When CrB-type NbB [Cmcm] (+1.5% biaxial strain in the (010) plane) is calculated with HSE06, the minimum optical phonon frequency ω_min at the Γ point (imaginary modes negative) is 205.2 cm-1.
We ran PBEsol on tetragonal Mg4LaAg [P4/mmm, No. 123] and found that its minimum optical phonon frequency ω_min at the Γ point (imaginary modes negative) is 63.81 cm-1.